{"compound": "Pb2Ge5Si5", "space_group": "P3m1, no. 156", "system": "neutral vacant silicon site (VSi) (site 3 of 5), 36-site supercell", "method": "DFT-PBEsol", "mean outward shift of the defect site's first shell of neighbours [Å]": -0.436, "largest shift of a host atom [Å]": 1.421}
{"compound": "Al4SnO8", "space_group": "C2/m, no. 12", "system": "neutral vacant aluminum site (VAl) (4-fold site), 39-site supercell", "method": "DFT-PBEsol", "mean outward shift of the defect site's first shell of neighbours [Å]": 0.142, "largest shift of a host atom [Å]": 0.256}
{"compound": "LT-TiPtGe", "system": "neutral vacant platinum site (VPt), 24-site supercell", "method": "DFT-PBE", "mean outward shift of the defect site's first shell of neighbours [Å]": -0.140, "largest shift of a host atom [Å]": 0.203}
{"compound": "marcasite-type RuSb2", "space_group": "Pnnm, no. 58", "system": "neutral vacant antimony site (VSb), 24-site supercell", "method": "DFT-r2SCAN", "mean outward shift of the defect site's first shell of neighbours [Å]": 0.081, "largest shift of a host atom [Å]": 0.299}
{"compound": "Hf2PtNiGe2", "space_group": "P-4m2, no. 115", "system": "neutral vacant nickel site (VNi), 24-site supercell", "method": "DFT-r2SCAN", "mean outward shift of the defect site's first shell of neighbours [Å]": -0.061, "largest shift of a host atom [Å]": 0.168}
{"compound": "Pb2ZrTiO6", "space_group": "Amm2, no. 38", "system": "neutral vacant oxygen site (VO) (next to 1 Zr), 30-site supercell", "method": "DFT-PBE", "mean outward shift of the defect site's first shell of neighbours [Å]": 0.353, "largest shift of a host atom [Å]": 0.635}
{"compound": "C14 ZrAl2", "space_group": "P63/mmc", "system": "neutral Al vacancy (site 1 of 2), 36-atom cell", "method": "DFT-r2SCAN", "mean outward shift of the defect site's first shell of neighbours [Å]": -0.146, "largest shift of a host atom [Å]": 0.236}
{"compound": "SbBN2", "space_group": "P-3m1", "system": "neutral N vacancy (next to 3 B), 32-atom cell", "method": "rev-vdW-DF2", "mean outward shift of the defect site's first shell of neighbours [Å]": 0.213, "largest shift of a host atom [Å]": 0.222}
{"compound": "beta-Li3Sb", "system": "neutral vacant lithium site (VLi) (next to 4 Li and 4 Sb), 32-site supercell", "method": "DFT-PBE", "mean outward shift of the defect site's first shell of neighbours [Å]": -0.386, "largest shift of a host atom [Å]": 0.795}
{"compound": "NaBH8O7", "space_group": "P-1, no. 2", "system": "neutral vacant hydrogen site (VH) (site 2 of 8), 34-site supercell", "method": "PBE+D3(BJ)", "mean outward shift of the defect site's first shell of neighbours [Å]": -0.273, "largest shift of a host atom [Å]": 0.565}
{"compound": "NbRuCuAl", "space_group": "Pmmm, no. 47", "system": "neutral vacant copper site (VCu), 32-site supercell", "method": "DFT-r2SCAN", "mean outward shift of the defect site's first shell of neighbours [Å]": -0.052, "largest shift of a host atom [Å]": 0.082}
{"compound": "GaAl2Sb3", "space_group": "Cm", "system": "neutral Ga vacancy, 36-atom cell", "method": "DFT-PBEsol", "mean outward shift of the defect site's first shell of neighbours [Å]": -0.315, "largest shift of a host atom [Å]": 0.382}
{"compound": "CdZn5S6", "space_group": "P3m1", "system": "neutral Zn vacancy (site 3 of 5), 48-atom cell", "method": "DFT-PBEsol", "mean outward shift of the defect site's first shell of neighbours [Å]": -0.056, "largest shift of a host atom [Å]": 0.155}
{"compound": "TiMo3S8", "space_group": "P-6m2, no. 187", "system": "neutral vacant molybdenum site (VMo) (site 2 of 2), 36-site supercell", "method": "PBE+D3(BJ)", "mean outward shift of the defect site's first shell of neighbours [Å]": 0.049, "largest shift of a host atom [Å]": 0.073}
{"compound": "hexagonal close-packed Ir", "system": "neutral vacancy (VIr), 36-site supercell", "method": "DFT-PBEsol", "mean outward shift of the defect site's first shell of neighbours [Å]": -0.041, "largest shift of a host atom [Å]": 0.052}
{"compound": "Ge3Si3N8", "space_group": "Imm2, no. 44", "system": "neutral vacant nitrogen site (VN) (site 2 of 4), 28-site supercell", "method": "DFT-PBE", "mean outward shift of the defect site's first shell of neighbours [Å]": -0.014, "largest shift of a host atom [Å]": 0.196}
{"compound": "Zn4Te2SeS", "space_group": "P-42m, no. 111", "system": "neutral tellurium antisite on the sulfur site (TeS), 32-site supercell", "method": "DFT-PBEsol", "mean outward shift of the defect site's first shell of neighbours [Å]": 0.236, "largest shift of a host atom [Å]": 0.237}
{"compound": "Cd2SSe", "space_group": "P3m1, no. 156", "system": "neutral vacant cadmium site (VCd) (next to 1 S and 3 Se), 36-site supercell", "method": "DFT-r2SCAN", "mean outward shift of the defect site's first shell of neighbours [Å]": -0.197, "largest shift of a host atom [Å]": 0.229}
{"compound": "HfZrNb2O8", "space_group": "Pmm2, no. 25", "system": "neutral vacant niobium site (VNb), 24-site supercell", "method": "DFT-PBEsol", "mean outward shift of the defect site's first shell of neighbours [Å]": 0.240, "largest shift of a host atom [Å]": 0.533}
{"compound": "GeSi15", "space_group": "Amm2, no. 38", "system": "neutral vacant silicon site (VSi) (site 6 of 8), 32-site supercell", "method": "DFT-r2SCAN", "mean outward shift of the defect site's first shell of neighbours [Å]": 0.000, "largest shift of a host atom [Å]": 0.077}
{"compound": "MnFe2Al", "space_group": "R-3m, no. 166", "system": "neutral vacant iron site (VFe), 32-site supercell", "method": "DFT (LDA)", "mean outward shift of the defect site's first shell of neighbours [Å]": -0.086, "largest shift of a host atom [Å]": 0.148}
{"compound": "HfTiZr2O8", "space_group": "I-42m", "system": "neutral Zr vacancy, 24-atom cell", "method": "DFT-r2SCAN", "mean outward shift of the defect site's first shell of neighbours [Å]": 0.214, "largest shift of a host atom [Å]": 0.309}
{"compound": "MoWTe4", "space_group": "P-1", "system": "neutral Te vacancy (site 1 of 4), 24-atom cell", "method": "rVV10", "mean outward shift of the defect site's first shell of neighbours [Å]": -0.162, "largest shift of a host atom [Å]": 0.205}
{"compound": "RuC2", "space_group": "Pmmn", "system": "neutral C vacancy, 24-atom cell", "method": "DFT-r2SCAN", "mean outward shift of the defect site's first shell of neighbours [Å]": 0.047, "largest shift of a host atom [Å]": 1.105}
{"compound": "Sn2PtS3Se3", "space_group": "Cm, no. 8", "system": "neutral selenium antisite on the sulfur site (SeS) (site 2 of 3), 36-site supercell", "method": "r2SCAN+rVV10", "mean outward shift of the defect site's first shell of neighbours [Å]": 0.023, "largest shift of a host atom [Å]": 0.025}
{"compound": "ZrTiO4", "space_group": "Pnc2, no. 30", "system": "neutral zirconium antisite on the titanium site (ZrTi), 24-site supercell", "method": "DFT-PBE", "remark": "doubtful: the result may have an error that comes from the set-up or the analysis", "mean outward shift of the defect site's first shell of neighbours [Å]": 0.126}
{"compound": "Hf3S5Se", "space_group": "P3m1, no. 156", "system": "neutral vacant sulfur site (VS) (site 2 of 5), 36-site supercell", "method": "r2SCAN+D3(BJ)", "mean outward shift of the defect site's first shell of neighbours [Å]": 0.072, "largest shift of a host atom [Å]": 0.073}
{"compound": "ZrTiWSi6", "space_group": "P2, no. 3", "system": "neutral vacant silicon site (VSi) (next to 9 Si, 1 Ti, 1 W and 3 Zr), 36-site supercell", "method": "DFT-r2SCAN", "mean outward shift of the defect site's first shell of neighbours [Å]": -0.007, "largest shift of a host atom [Å]": 0.129}
{"compound": "Co3S4", "space_group": "I41/amd", "system": "neutral S vacancy, 28-atom cell", "method": "DFT-PBE", "mean outward shift of the defect site's first shell of neighbours [Å]": 0.154, "largest shift of a host atom [Å]": 0.222}
{"compound": "Ti2NbCN2", "space_group": "P3m1, no. 156", "system": "neutral vacant titanium site (VTi) (next to 6 N), 24-site supercell", "method": "DFT-PBE", "mean outward shift of the defect site's first shell of neighbours [Å]": 0.085, "largest shift of a host atom [Å]": 0.086}
{"compound": "In2AlAs3", "space_group": "Cm, no. 8", "system": "neutral vacant indium site (VIn), 30-site supercell", "method": "DFT-PBE", "mean outward shift of the defect site's first shell of neighbours [Å]": -0.255, "largest shift of a host atom [Å]": 0.355}
{"compound": "spinel Lu2CdSe4", "system": "neutral cadmium antisite on the lutetium site (CdLu), 28-site supercell", "method": "DFT-PBEsol", "mean outward shift of the defect site's first shell of neighbours [Å]": 0.023, "largest shift of a host atom [Å]": 0.034}